{"formula": "InGaZnO4 in the amorphous phase", "case": "O atom (bonded to 2 In, 1 Ga and 1 Zn; 3.36 Å from the defect) at interstitial H (charge -1; as a hydroxyl; nearest metals Zn at 2.3 Å, Ga at 2.5 Å, Zn at 2.8 Å, Ga at 2.9 Å and Ga at 3.2 Å)", "xc": "LAK on r2SCAN geometries", "remark": "such values missed their lab check; a learned potential made the glass; it may ionize in a larger cell; metals trap two of the electrons, and in HSE06 such forms are almost never as stable as charge +1; includes a lasting rearrangement of the glass", "quadrupole coupling C_Q of ¹⁷O [MHz]": 0.91}